In4Al3GaAs4Sb4 (#160) by DFT-PBE => ΔH_f -0.2 eV/atom
TaNbO5 (#6), neutral Ta-site vacancy (VTa), 28-atom host supercell by DFT (LDA) (remark: doubtful: the moment doesn't fit the electron count, so bands are partly filled on this k-mesh) => total spin moment per cell 4.556 μB, highest spin moment of any atom 0.871 μB
CuNbO3 (#12), (100) surface, 10.2 Å thick film by AM05 => surface energy γ 0.4 J/m^2
Ti2Sn2S5Se3 (#6) by rev-vdW-DF2 => DOS within ~0.4 eV of E_F 0.303 states/eV per atom
Al2AsSb (R3m), (11-20) surface, 10.5 Å film by DFT-PBEsol => IP 5.0 eV
FeCo2Si6 (#164), (10-10) surface, 9.8 Å thick film by DFT-PBE (remark: doubtful) => work function φ 4.6 eV
CaCdSn (P31m), neutral Cd vacancy, 27-atom cell by DFT (LDA) (remark: doubtful) => DOS within ~0.4 eV of E_F 0.253 states/eV per atom
beta-Si3N4 (P63/m), (0001) surface, 5.8 Å film by HSE06@PBE => IP 7.1 eV